When P_Sb in In3Ga3As5Sb in Pmm2, orthorhombic (substituted fraction x = 1/4) is calculated with GGA-PBEsol, the substitution energy is -0.49 eV. We ran r²SCAN+rVV10 on Ti3PtO in I4/mcm and found that its average DOS within approximately ±0.4 eV of the Fermi level is 0.890 states/eV per atom.